First-principles data

According to DFT (r2SCAN), the (0001) facet of GaW₂Zr₃C₄ in P6₃/mmc has a surface energy of 2.50 J/m2.